Q: What does PBEsol on HSE06 geometries give for the vacancy–Ti complex (VO–TiZr) in monoclinic ZrO2 (charge 0, spin 1, on the O site with 3 Zr at a mean 2.09 Å, about C1 symmetry, nucleus: Zr with 6 O at 2.04 to 2.16 Å, 4.14 Å from the atom with the most spin) (remark: hardly checked against measurements for such a metal; the isotropic part is numerically unsure by about 3 MHz; the isotropic part lacks core polarization)?
A: The ⁹¹Zr Fermi contact term A_iso is -21.0 MHz.

Q: What does r²SCAN on HSE06 geometries give for the F–F complex (FO–FO) in HfZrO4 (space group Pc) (polar orthorhombic phase, Hf and Zr in alternate (001) planes, charge +1, spin 1/2, on the O site with 1 Hf and 2 Zr at a mean 2.11 Å and the O site with 2 Hf and 1 Zr at a mean 2.11 Å, about C1 symmetry, nucleus: Zr with 7 O at 2.03 to 2.30 Å, 3.47 Å from the atom with the most spin) (remark: hardly checked against measurements for such a metal; this charge is never the stable one; much of the isotropic part may be the PAW potential's error; the isotropic part is numerically unsure by about 3 MHz; the orbital term is left out, and may be large; the isotropic part lacks core polarization; in a test radical the isotropic part was over 25% off the all-electron value)?
A: The ⁹¹Zr Fermi contact term A_iso is -4.94 MHz.